Calculated properties

Within DFT (PBEsol), a 2D sheet of tungsten ditelluride is found to have a lattice parameter along the a axis of 3.496 Å, an avg. NN distance r_NN of 2.713 Å and a separation of the outermost nuclei along the surface normal of 3.626 Å. Within DFT (PBE), cubic SnTi3 (space group Pm-3m) is found to have a minimum optical phonon frequency ω_min at the Γ point (imaginary modes negative) of 155.5 cm⁻¹. CsKTeCl6 (space group F-43m) (-1% uniaxial strain along [110]) was studied in DFT (PBE), where its crystallographic density D_x equals 2.901 g/cm3, its avg. NN distance r_NN equals 2.814 Å, its shortest Cl nearest-neighbour distance equals 2.560 Å, its maximum first-shell bond length around chlorine equals 2.563 Å and its average transverse strain equals 0.277 %. Within revPBE, hexagonal PbLi2Si (space group P63/mmc) (remark: without LO-TO splitting) is found to have a highest-frequency Γ mode without LO–TO splitting of 334 cm⁻¹. WS2 (space group P63/mmc) (+2.4% biaxial strain in the (0001) plane) was studied in DFT (LDA), where its calculated minimum vertical band gap equals 1.508 eV. Experimentally, unstrained WS2 (P63/mmc) has a smallest direct gap of 2.0 eV (300 K, A exciton transition energy, exciton binding not added). Within DFT (LDA), monoclinic SnSi11 (space group Cm) (remark: doubtful: it includes the strain energy of another functional's geometry) is found to have an E_form of 0.06 eV/atom. Within WC, AlB2-type yttrium diboride (space group P6/mmm) is found to have a DOS near E_F (about ±0.2 eV) of 0.328 states/eV per atom and an average Fermi velocity of 6.007 10⁵ m/s. Sn2GePb5 (space group P3m1) was studied in r2SCAN+rVV10, where its atomic volume equals 37.0 Å3/atom.